Compound; Case; Theory; Remark; Result
Ir (001) bonded to CoSi (001) (FeSi type); -; r2SCAN+rVV10; -; spacing 1.67 Å
Y_Ni substitutional defect at the NiSi0.5Ge0.5(010)/Si0.5Ge0.5(001) heterointerface; 1.62×10¹⁴ per cm²; HSE06; "another sort of site lies lower; a lone dopant may differ; an idealized interface; the same calculation in r2SCAN failed its lab check"; "segregation energy (from the interior of NiSi0.5Ge0.5) -1.95 eV; shift of the electron barrier (doped less clean) -0.21 eV"
orthorhombic AlGaN2 (010) [wurtzite (10-10)] deposited on cuprite Cu2O (111); -; r2SCAN+rVV10; -; "work of separation 2.38 J/m²; shortest distance across 1.89 Å; interface dipole 0.03 eV"
Pt/GaN interface with Pt(001) ∥ GaN(0001); -; HSE06; "the cell has a built-in field; an idealized interface; the same calculation in r2SCAN failed its lab check on Si and Ge"; "electron barrier 2.04 eV; hole barrier 1.16 eV"